DFT results

Task: estimate the HSE06 result for AcCuIrO5 (P-1).
Answer: maximum absolute local magnetic moment on Ir (atomic-sphere integration) 0.87 Bohr magnetons, maximum absolute local magnetic moment on Cu (atomic-sphere integration) 0.67 Bohr magnetons and maximum absolute local magnetic moment on O (atomic-sphere integration) 0.21 Bohr magnetons

Task: estimate the r2SCAN result for NiCu3 (Pmmm).
Answer: Drude plasma frequency 6.11 eV, root-mean-square Fermi velocity 5.84 ×10⁵ m/s, ρ0 × λ 8.25 ×10⁻¹⁶ Ω m², ωp,min 5.90 eV, maximum plasma energy ħω_p 6.24 eV and resistivity–mean free path product along the best axis 7.39 ×10⁻¹⁶ Ω m²